{"compound": "Li₂H₂AsCl", "space_group": "Pm", "system": "same cell size and shape as Li₂H₂PCl", "method": "PBE", "mean distance to the nearest neighbour [Å]": 1.951, "mean distance from the As site to its first shell of neighbours [Å]": 1.578}
{"compound": "GaS", "system": "two-dimensional crystal, uniaxially strained in-plane by +1.5%, normal to a shortest lattice vector, remaining dimensions unchanged", "method": "PBEsol", "remark": "doubtful", "mean distance to the nearest neighbour [Å]": 2.332, "shortest distance from Ga to its first shell of neighbours [Å]": 2.332}